DFT results

V4NiGeC2 in P-6m2 by r²SCAN -> average atomic basin volume of vanadium from Bader analysis 9.0 Å3, average atomic basin volume of nickel from Bader analysis 15.6 Å3, average atomic basin volume of germanium from Bader analysis 17.7 Å3, average atomic basin volume of carbon from Bader analysis 10.4 Å3
Sc<sub>8</sub>Zn intermetallic in I4/mmm by r²SCAN -> average atomic basin volume of scandium from Bader analysis 21.2 Å3, average atomic basin volume of zinc from Bader analysis 33.9 Å3
rhenium aluminum germanide (ReAlGe) in I4mm by r²SCAN -> average atomic basin volume of rhenium from Bader analysis 22.4 Å3, average atomic basin volume of aluminum from Bader analysis 5.2 Å3, average atomic basin volume of germanium from Bader analysis 15.1 Å3
Na2PbZnF8 in Cmmm by r²SCAN -> average atomic basin volume of sodium from Bader analysis 8.0 Å3, average atomic basin volume of lead from Bader analysis 13.1 Å3, average atomic basin volume of zinc from Bader analysis 9.8 Å3, average atomic basin volume of fluorine from Bader analysis 16.3 Å3
ScReGe2 in Pbam by r²SCAN -> average atomic basin volume of scandium from Bader analysis 10.9 Å3, average atomic basin volume of rhenium from Bader analysis 19.0 Å3, average atomic basin volume of germanium from Bader analysis 18.2 Å3
Y<sub>3</sub>Au<sub>4</sub>Zn<sub>7</sub> intermetallic in C2/m by r²SCAN -> average atomic basin volume of yttrium from Bader analysis 15.6 Å3, average atomic basin volume of gold from Bader analysis 25.9 Å3, average atomic basin volume of zinc from Bader analysis 15.4 Å3
ScCrB4 in Pbam by r²SCAN -> average atomic basin volume of scandium from Bader analysis 9.4 Å3, average atomic basin volume of chromium from Bader analysis 9.0 Å3, average atomic basin volume of boron from Bader analysis 8.9 Å3
NiBi<sub>2</sub> intermetallic in Pnma by r2SCAN+rVV10 -> average atomic basin volume of nickel from Bader analysis 13.7 Å3, average atomic basin volume of bismuth from Bader analysis 28.2 Å3
SnRbPSe<sub>4</sub> in P2<sub>1</sub>/m by r2SCAN+rVV10 -> average atomic basin volume of rubidium from Bader analysis 28.8 Å3, average atomic basin volume of tin from Bader analysis 23.5 Å3, average atomic basin volume of phosphorus from Bader analysis 14.2 Å3, average atomic basin volume of selenium from Bader analysis 34.4 Å3
rubidium cobalt iron selenide (Rb<sub>2</sub>CoFeSe<sub>4</sub>) in Fddd by r2SCAN+rVV10 -> average atomic basin volume of rubidium from Bader analysis 28.1 Å3, average atomic basin volume of cobalt from Bader analysis 13.1 Å3, average atomic basin volume of iron from Bader analysis 12.6 Å3, average atomic basin volume of selenium from Bader analysis 36.2 Å3
TiNbVZn intermetallic in P4mm by r²SCAN -> average atomic basin volume of titanium from Bader analysis 12.1 Å3, average atomic basin volume of niobium from Bader analysis 18.3 Å3, average atomic basin volume of vanadium from Bader analysis 14.6 Å3, average atomic basin volume of zinc from Bader analysis 17.7 Å3
Sc<sub>12</sub>Pd<sub>6</sub>Bi intermetallic in Im-3 by r²SCAN -> average atomic basin volume of scandium from Bader analysis 15.3 Å3, average atomic basin volume of palladium from Bader analysis 29.8 Å3, average atomic basin volume of bismuth from Bader analysis 42.9 Å3
TiRaGe<sub>3</sub>O<sub>9</sub> in P-6c2 by r²SCAN -> average atomic basin volume of radium from Bader analysis 30.5 Å3, average atomic basin volume of titanium from Bader analysis 6.7 Å3, average atomic basin volume of germanium from Bader analysis 7.9 Å3, average atomic basin volume of oxygen from Bader analysis 15.9 Å3
potassium cadmium iron bromide (KCdFe<sub>2</sub>Br<sub>8</sub>) in C2/m by r2SCAN+U+rVV10 -> average atomic basin volume of potassium from Bader analysis 23.3 Å3, average atomic basin volume of cadmium from Bader analysis 17.0 Å3, average atomic basin volume of iron from Bader analysis 13.4 Å3, average atomic basin volume of bromine from Bader analysis 38.1 Å3
V<sub>6</sub>Mo<sub>5</sub>Ir intermetallic in Immm by r²SCAN -> average atomic basin volume of vanadium from Bader analysis 10.3 Å3, average atomic basin volume of molybdenum from Bader analysis 17.3 Å3, average atomic basin volume of iridium from Bader analysis 21.4 Å3
ScZrCu intermetallic in I4mm by r²SCAN -> average atomic basin volume of scandium from Bader analysis 13.1 Å3, average atomic basin volume of zirconium from Bader analysis 23.3 Å3, average atomic basin volume of copper from Bader analysis 21.5 Å3
C12H16MoO7P in P-1 by r2SCAN+rVV10 -> average atomic basin volume of molybdenum from Bader analysis 14.0 Å3, average atomic basin volume of hydrogen from Bader analysis 6.2 Å3, average atomic basin volume of carbon from Bader analysis 9.2 Å3, average atomic basin volume of phosphorus from Bader analysis 7.3 Å3, average atomic basin volume of oxygen from Bader analysis 15.8 Å3
AgBa<sub>2</sub>TeO<sub>6</sub> in Fm-3m by r²SCAN -> average atomic basin volume of silver from Bader analysis 13.7 Å3, average atomic basin volume of barium from Bader analysis 22.5 Å3, average atomic basin volume of tellurium from Bader analysis 8.5 Å3, average atomic basin volume of oxygen from Bader analysis 13.1 Å3
Ba<sub>4</sub>AgBi intermetallic in C2/c by r²SCAN -> average atomic basin volume of barium from Bader analysis 43.1 Å3, average atomic basin volume of silver from Bader analysis 49.1 Å3, average atomic basin volume of bismuth from Bader analysis 64.4 Å3
Y<sub>2</sub>IrAuIn<sub>4</sub> intermetallic in Amm2 by r²SCAN -> average atomic basin volume of yttrium from Bader analysis 16.8 Å3, average atomic basin volume of iridium from Bader analysis 27.0 Å3, average atomic basin volume of gold from Bader analysis 26.8 Å3, average atomic basin volume of indium from Bader analysis 22.7 Å3
TaVRu intermetallic in I4mm by r²SCAN -> average atomic basin volume of tantalum from Bader analysis 15.4 Å3, average atomic basin volume of vanadium from Bader analysis 10.8 Å3, average atomic basin volume of ruthenium from Bader analysis 18.5 Å3
Cu<sub>2</sub>CoAs<sub>2</sub>O<sub>8</sub> in P-1 by r2SCAN+U -> average atomic basin volume of copper from Bader analysis 10.1 Å3, average atomic basin volume of cobalt from Bader analysis 11.4 Å3, average atomic basin volume of arsenic from Bader analysis 7.5 Å3, average atomic basin volume of oxygen from Bader analysis 13.5 Å3
MnTeO4 in Cmmm by r2SCAN+U -> average atomic basin volume of manganese from Bader analysis 9.3 Å3, average atomic basin volume of tellurium from Bader analysis 9.6 Å3, average atomic basin volume of oxygen from Bader analysis 13.2 Å3
Na2Ni2USe4 in P-1, #2 by r²SCAN -> average atomic basin volume of sodium from Bader analysis 10.1 Å3, average atomic basin volume of nickel from Bader analysis 13.7 Å3, average atomic basin volume of uranium from Bader analysis 20.0 Å3, average atomic basin volume of selenium from Bader analysis 32.5 Å3
NaErS<sub>2</sub>O<sub>8</sub> in P2<sub>1</sub>/m by r²SCAN -> average atomic basin volume of sodium from Bader analysis 8.6 Å3, average atomic basin volume of erbium from Bader analysis 12.4 Å3, average atomic basin volume of sulfur from Bader analysis 3.4 Å3, average atomic basin volume of oxygen from Bader analysis 15.3 Å3
rubidium sodium magnesium bromide (RbNaMg<sub>2</sub>Br<sub>6</sub>) in C2/c by r2SCAN+rVV10 -> average atomic basin volume of rubidium from Bader analysis 28.6 Å3, average atomic basin volume of sodium from Bader analysis 10.2 Å3, average atomic basin volume of magnesium from Bader analysis 6.6 Å3, average atomic basin volume of bromine from Bader analysis 47.0 Å3
Al<sub>2</sub>SrSiS<sub>6</sub> in C2/c by r2SCAN+rVV10 -> average atomic basin volume of strontium from Bader analysis 20.2 Å3, average atomic basin volume of aluminum from Bader analysis 5.2 Å3, average atomic basin volume of silicon from Bader analysis 6.0 Å3, average atomic basin volume of sulfur from Bader analysis 34.7 Å3
strontium plutonium hafnium arsenide (Sr<sub>3</sub>Pu<sub>2</sub>HfAs<sub>6</sub>) in C2/m by r2SCAN+rVV10 -> average atomic basin volume of strontium from Bader analysis 19.5 Å3, average atomic basin volume of plutonium from Bader analysis 21.1 Å3, average atomic basin volume of hafnium from Bader analysis 15.0 Å3, average atomic basin volume of arsenic from Bader analysis 34.0 Å3
In<sub>4</sub>Sn<sub>3</sub> intermetallic in R-3m by r²SCAN -> average atomic basin volume of indium from Bader analysis 27.5 Å3, average atomic basin volume of tin from Bader analysis 30.1 Å3
RhPtZn intermetallic in Pm by r²SCAN -> average atomic basin volume of rhodium from Bader analysis 14.8 Å3, average atomic basin volume of platinum from Bader analysis 17.1 Å3, average atomic basin volume of zinc from Bader analysis 10.2 Å3
Ni<sub>2</sub>NbGa intermetallic in P6<sub>3</sub>/mmc by r²SCAN -> average atomic basin volume of nickel from Bader analysis 13.2 Å3, average atomic basin volume of niobium from Bader analysis 13.8 Å3, average atomic basin volume of gallium from Bader analysis 13.3 Å3
Zr4N in Cmce by r²SCAN -> average atomic basin volume of zirconium from Bader analysis 21.4 Å3, average atomic basin volume of nitrogen from Bader analysis 12.0 Å3